{"formula": "GdCuSTe", "sg": "R3̄m", "xc": "r2SCAN", "electron effective mass [m0]": 0.46}
{"formula": "Mg₃NbAu₄", "sg": "P4/mmm", "xc": "HSE06", "electronic density of states near the Fermi level (within about 0.2 eV) [states/eV per atom]": 0.361}
{"formula": "Pt2NiZn", "sg": "I4/mmm", "case": "spins ferromagnetic", "xc": "PBEsol", "remark": "doubtful: the average over energy may be far from the value at the Fermi level itself, and can even change the other way", "electronic density of states near the Fermi level (within about 0.4 eV) [states/eV per atom]": 0.915}
{"formula": "Na4GaCl5", "sg": "C2/m", "case": "-2% biaxial strain in the (001) plane", "xc": "r2SCAN", "calculated minimum direct band gap [eV]": 4.174}
{"formula": "Be₃Zn₃S₄Te₂", "sg": "P3m1", "case": "(0001) in-plane biaxial strain of -0.75%", "xc": "PET-OMat-S (machine-learned potential)", "volume per atom [Å³ per atom]": 19.8}
{"formula": "MgHfPtZn", "sg": "F4̄3m", "xc": "r2SCAN", "volume per atom [Å³ per atom]": 16.9}
{"formula": "ordered Mo₀.₇₅W₀.₂₅Te₂", "sg": "Imm2", "case": "-1.6% [100] uniaxial strain", "xc": "rev-vdW-DF2", "calculated bandgap energy [eV]": 0.71}
{"formula": "Sr₂FeIr₄Ge₃", "sg": "P4̄m2", "case": "+0.75% [110] uniaxial strain", "xc": "r2SCAN", "electronic density of states near the Fermi level (within about 0.2 eV) [states/eV per atom]": 0.491, "spin polarization around the Fermi energy [%]": -29.59, "maximum local spin moment [μB]": 3.242, "E(ε) − E(0) [meV per atom]": 0.512, "uniaxial normal stress (compression negative) [GPa]": 1.142}
{"formula": "MnCoZn₂", "sg": "I4/mmm", "case": "at 3 gigapascals", "xc": "PBEsol+DMFT", "largest long-lived d-shell local moment in the paramagnetic state [μB]": 3.112, "largest instantaneous d-electron local moment [μB]": 3.316}
{"formula": "CsMg₃CdP₃", "sg": "Pmm2", "case": "lattice parameters set to CsMg₃CdAs₃ values", "xc": "r2SCAN+D3(BJ)", "remark": "doubtful", "electron effective mass [m0]": 0.37}
{"formula": "Hf₃SnS₅Se₃", "sg": "P3m1", "xc": "GW (G₀W₀@r2SCAN)", "calculated minimum direct band gap [eV]": 1.937}
{"formula": "ordered In₀.₂₅Ga₀.₇₅P", "sg": "P3m1", "case": "(101̄0) in-plane biaxial strain of -2%", "xc": "rev-vdW-DF2", "electron effective mass [m0]": 0.17}
{"formula": "Co₃Al₂", "sg": "P4/mmm", "case": "(001) in-plane biaxial strain of +1%", "xc": "LDA", "calculated bandgap energy [eV]": 0.00}
{"formula": "ScIn₆GaN₈", "sg": "P3m1", "xc": "r2SCAN", "unit-cell edge length a [Å]": 3.503, "c [Å]": 22.54, "ρ_calc [g/cm3]": 6.346, "nearest-neighbor distance averaged over all atoms [Å]": 2.109}
{"formula": "YCoAlGa", "sg": "Cmc2₁", "xc": "PBEsol", "bulk modulus [GPa]": 98}
{"formula": "Ag₂Sb₂MnSe₆", "sg": "C2/c", "xc": "r2SCAN+rVV10", "remark": "doubtful: it includes the strain energy of another functional's geometry", "total energy with respect to the C2/m-ordered phase [meV per atom]": 6.169}